[HSE12] K4H2ClBr (P2/m): calculated widest band gap in the vicinity of the Fermi level = 5.029 eV, calculated HOMO-LUMO gap = 5.029 eV
[hybrid DFT (HSE06)] SrCaPb2Te4 (P2/m), neutral Pb interstitial, 32-atom cell: calculated widest band gap in the vicinity of the Fermi level = 1.053 eV, calculated HOMO-LUMO gap = 1.053 eV
[hybrid DFT (HSE06)] SrYCuSe3 (P2_1/m), Sb at the Se position (Sb_Se) (next to 1 Cu), 1 in 12: calculated widest band gap in the vicinity of the Fermi level = 1.236 eV, calculated HOMO-LUMO gap = 0.000 eV
[rVV10] Ga7AlSe6S2 (P3m1), Bi substituting for S (next to 3 Ga), 1 in 6: calculated widest band gap in the vicinity of the Fermi level = 0.276 eV, calculated HOMO-LUMO gap = 0.000 eV